First-principles data

Formula	Space group	Case	Method	Remark	Result
an intermediate of the gas-phase ligand exchange Ni(tmeda)Cl2 + BH3 → NiH(tmeda)Cl + BH2Cl	-	triplet, with both the old and the new bonds; tmeda: tetramethylethylenediamine	PW6B95-D3(BJ)//ωB97X-D3(BJ) (ωB97X-V for some structures)	not checked against measurements	relative enthalpy ΔH at 298 K (isolated reactants taken as zero) -94.8 kJ mol⁻¹
bare monoclinic WO3(001)	-	ordered monolayer of the thiol C12H23F3S (R-SH → RS* + H*, R = 12,12,12-trifluorododecyl, H* on a surface anion), 3.69 molecules per nm², 2 per cell	BEEF-vdW on rev-vdW-DF2 geometries	not checked against measurements; protons moved, so the layer isn't quite the equation's product	per-molecule reaction energy ΔEr (from the uncoated surface and gaseous reactant, ΔEr < 0 favorable) -1.41 eV
pair of neutral C and Zn atoms in vacuum	-	lowest-lying state found, measured from the free-atom dissociation limit	scalar-relativistic CCSD(T)	not checked against measurements	interaction energy at a separation of 1.5 Å 1.441 eV; interaction energy at a separation of 1.6 Å 0.298 eV; interaction energy at a separation of 1.8 Å -0.718 eV
lithium nickel nitride (Li5Ni3N3)	P-62m, no. 189	-	RPBE + Boltzmann transport	the same calculation in r2SCAN missed its lab check	ρa(295 K), phonon-limited 58.5 μΩ-cm; ρph along the c axis at 295 K 1.04 μΩ-cm; average electrical resistivity over crystal directions at 295 K, phonon scattering only 3.00 μΩ-cm
amorphous HfO2 with 6.7 OH per nm²	-	reaction O-H* + Hf(MeCp)2Me(OMe) → O-Hf(MeCp)2(OMe)* + CH4 (Hf(MeCp)2Me(OMe) = methoxo(methyl)bis(methylcyclopentadienyl)hafnium) at a full inhibitor layer of butylphosphonic acid (bound by BuPO3H2 + OH* → PC4H10O3* + H2O; 3.3 per nm²), 1.19 nm² cell	ωB97M-V//r2SCAN+rVV10	not checked against measurements; a spectator ligand has slipped on or left its metal; an unconfirmed saddle; one patch of a glass that a learned potential made	ΔETS (vs. separated reactants) 1.67 eV; transition-state energy relative to the adsorbed state 2.73 eV; change in transition-state energy due to the inhibitor (inhibited − uninhibited, most favorable site on each) 2.16 eV
interstitial H near the interface of amorphous ZrO2 on amorphous Al2O3	-	5.8 Å into the amorphous ZrO2 from interface 2, bonded to 1 O at charge +1, bonded to 2 Zr at charge -1	HSE	one site in one model; a metastable level; the glass itself may hold the carrier; the H stays a proton, with its electrons on the stack's own atoms; this method missed its lab check; includes rebonding	energy of the vertical 0 → +1 charge transition level measured from the valence band edge of amorphous ZrO2 3.46 eV; ionic relaxation energy in charge state +1 after a vertical transition from charge state 0 1.15 eV; ΔQ (+1/0) 4.0 amu^½ Å
the gas-phase insertion TiI4 + SiF2 → Ti(SiF2I)I3	-	-	transition-state theory with Eckart tunneling on CCSD(T)//ωB97X-D3(BJ)	the same calculation in ωB97M-V missed its lab check on rates; overstated, as the saddle lies below the reactants; may be far slower at low pressure; its basis overbinds saddles with such heavy atoms, so the barrier is probably too low	log10 rate constant (cm3 molecule-1 s-1, 100 °C, high-P limit) -13.7; log10 rate constant (cm3 molecule-1 s-1, 200 °C, high-P limit) -13.8; log10 rate constant (cm3 molecule-1 s-1, 300 °C, high-P limit) -13.8; log10 rate constant (cm3 molecule-1 s-1, 400 °C, high-P limit) -13.8
amorphous Ga-Zn oxide (Ga:Zn = 1:2)	-	Ga atom (neighbours O at 1.84, 1.85 and 1.91 Å; nearest metal Ga at 2.96 Å; 1.61 Å from the defect) with the most spin in its sphere at an O vacancy (charge +1; the missing O was bonded to 1 Ga and 3 Zn; nearest metals Ga at 1.6 Å, Zn at 2.3 Å, Zn at 2.4 Å, Zn at 2.5 Å and Ga at 3.5 Å)	HSE06 on r2SCAN geometries	a learned potential made the glass; this form is never the stable one in HSE06	local s spin magnetization inside the PAW sphere 0.100 electrons; p-projected spin density integrated over the atomic PAW sphere 0.111 electrons; local d spin magnetization in the PAW sphere 0.010 electrons
rutile TiO2	P42/mnm	vacancy of O, charge 0, spin 1, about C1 symmetry, nucleus: O with 3 Ti at 1.88 to 1.98 Å, 5.8 Å from the atom with the most spin	HSE	the sign means little, as η is near 1	¹⁷O quadrupolar coupling constant CQ 1.22 MHz; EFG asymmetry (Vxx − Vyy)/Vzz 0.97
amorphous Si3N4 with surface densities of 4.3 NH2 and 4.3 NH per nm²	-	(cyclopentadienyl)tris(dimethylamido)hafnium adsorbed on a full inhibitor layer of acetylacetone (enol) (bound by Hacac + NH2* → C5H7O2* + NH3; 3.4 per nm²), less one molecule per cell,, in-plane cell area 1.16 nm², pressure of the gas 10 Pa	transition-state theory on HSE06-D3(BJ)//r2SCAN+rVV10	not checked against measurements; one patch of a glass that a learned potential made; the slab has a lower form; with estimated vibrations	log10(θ) at adsorption-desorption equilibrium for the intact molecule, 250 °C, reactions ignored -7.6
bond-breaking step that turns adsorbed CH3N(CH3)CH2CHN(CH)CH3 into adsorbed CH3N(CH3)CH2CHN(C)CH3 plus hydrogen adatom on Al/Co-terminated CoAl(110)	-	-	optB88-vdW//rev-vdW-DF2	not checked against measurements	reaction energy with each species adsorbed separately -0.38 eV
amorphous In-Ga-Zn oxide (In:Ga:Zn = 4:2:3)	-	In atom (bonded to 5 O; 3.83 Å from the defect) at an O vacancy holding one H (charge +1; as H on metal; the missing O was bonded to 3 In; nearest metals In at 2.0 Å, In at 2.5 Å, Zn at 2.8 Å, In at 2.9 Å and In at 3.3 Å)	LAK on r2SCAN geometries	such values missed their lab check, which had only other elements; a learned potential made the glass	¹¹⁵In quadrupolar coupling constant C_Q 350 MHz
intermediate in the gas-phase ligand-exchange reaction YCl3 + BH3 → YHCl2 + BH2Cl	-	on the singlet surface, new bonds made with the old ones still present	ωB97X-D3(BJ)	-	ΔS(298 K, 1 bar) relative to separated reactants -142.2 J/(mol K); d(Y–B) of the additional bond between the reactants 2.53 Å; Mayer bond order for the additional inter-reactant Y-B bond 0.28; d(Y–H) of the additional bond between the reactants 2.32 Å; Mayer bond order for the additional inter-reactant Y-H bond 0.18; overall charge on the first reactant's atoms by Hirshfeld (stockholder) partitioning 0.15 e
the fourth intermediate in the aqueous cleavage of the Ge-Sn bond of GeF3-SnH3 (a cluster model of GeSn) by F⁻	-	3 further explicit waters, etchant at 1 mol/L, associative path; at this point: with the bond broken and a new group on the center	ωB97M-V/SMD//B3LYP-D4	-	net atomic charge of the germanium centre from intrinsic atomic orbitals 1.88 e; intrinsic atomic orbital (IAO) charge of the departing tin -0.12 e
gaseous TaOF	-	name: fluorooxotantalum	ωB97X-D3(BJ)	-	E_ZPE 0.121 eV
one copper adatom on a 1×1 commensurate rhodium overlayer two atomic layers thick on Ru(0001)	-	-	GGA-PBEsol	the same calculation in r2SCAN+rVV10 missed its lab check on metal adatoms; the added element's arrangement is assumed	energy change on adsorbing an isolated atom on the surface (negative if bound) -3.480 eV
cluster of 3 Bi atoms on the bare (0001) surface of α-Al2O3	-	most favorable adsorption geometry found, cluster unreacted with the surface	r2SCAN+rVV10	this method missed its lab check; the flat form isn't level	energy gain per atom on clustering of isolated adatoms (positive if clustering is favourable) 1.22 eV; single-atom removal energy, referenced to an isolated adatom on the surface 1.79 eV; Eb/n relative to isolated gas-phase atoms (positive = bound) 2.11 eV
Ir(MeCp)(cod) adsorbed on Ir(211)	-	cod: 1,5-cyclooctadiene	rev-vdW-DF2	this method missed its lab check	adsorbate binding energy (negative = attractive) -4.37 eV; formation energy, ΔE_form, using solid Ir, CH4 gas and H2 gas as references 10.42 eV
P2O5-SiO2 glass with an atomic ratio Si:P of 8:1 (model composition Si32P4O74)	-	one HCl molecule, in the ring of 9 Si, 1 P and 10 O forming one cell's limiting constriction, whose centre lies 2.14 Å from the nearest atom of the undistorted network, shortest contact 2.06 Å for H···O	r2SCAN+rVV10	not checked against measurements; the glass is a bond-switching model; for the intact gas, which may also react with the glass; a lower path may be missing	activation energy for permeation, from the gas phase to the top of the easiest path through the glass 1.09 eV; bottleneck energy of the easiest diffusion path through the glass, relative to the most stable site 1.58 eV; ZPVE contribution to the permeation energy barrier 0.05 eV
gas-phase dissociative ionization e⁻ + TeMe(vinyl) → Te(vinyl) + CH3⁺ + 2 e⁻	-	-	ωB97M-V//ωB97X-D3(BJ)	not checked against measurements	thermodynamic energy threshold E_thr at 0 K 11.93 eV
Zr3Hg	Pm-3n	r2SCAN structure	r²SCAN	-	ρλ at constant λ 16.4 ×10⁻¹⁶ Ω m²
an isolated pair of neutral He and As atoms	-	lowest electronic state found	scalar-relativistic r2SCAN	-	HOMO eigenvalue at an interatomic distance of 2.2 Å -5.64 eV; HOMO eigenvalue at an interatomic distance of 2.4 Å -5.90 eV; HOMO eigenvalue at an interatomic distance of 2.6 Å -6.06 eV; HOMO eigenvalue at an interatomic distance of 2.8 Å -6.16 eV; HOMO eigenvalue at an interatomic distance of 3 Å -6.22 eV
gas-phase reaction SnMe3(NEtMe) → SnHMe3 + MeN=CHMe	-	-	ωB97M-V//PBE0-D3(BJ)	not checked against measurements	reaction enthalpy change, ΔH_rxn (298 K) 71.6 kJ mol⁻¹; ΔrG (298 K, 1 bar) 22 kJ mol⁻¹; ΔrG (500 K, 1 bar) -14 kJ mol⁻¹; ΔrG (700 K, 1 bar) -49 kJ mol⁻¹
alpha-quartz SiO2	-	complex formed by N replacing O and Mg replacing Si, charge +1, spin 1, about C1 symmetry, nucleus: O with 1 N at 1.25 Å and 1 Si at 1.83 Å, 1.25 Å from the atom with the most spin	HSE	-	p-projected spin magnetization within the atom's PAW sphere 0.368 electrons